## F_O in low-density a-InGaZnO4 (5.24 g/cm³), site: O, original bonds: O–Ga 1.82 Å, O–Ga 1.89 Å, O–Zn 2.03 Å
HSE06 (relaxed in HSE06) results
remark: a learned potential made the glass; not checked against measurements; one site in one model
Fermi level, counted upwards from the conduction band minimum, at which the ion takes two electrons and parts into a neutral O vacancy and a distant ion (charge +1): 0.58 eV